DFT results

r²SCAN+rVV10 predicts that N-adsorbed NiAl(110) (θ = 13.0 N/nm², initially adsorbate-free surface) (0.92 nm² cell) (remark: a rebuilt layer, which a real surface needn't reach; from a provisional projection; its electronic state is in doubt; r2SCAN+rVV10's magnetism here may be an artefact) has a mean ICOHP of the intact back bonds to Ni after the modification (lifted surface Al bonded to 3 N of the added atoms) of -0.86 eV.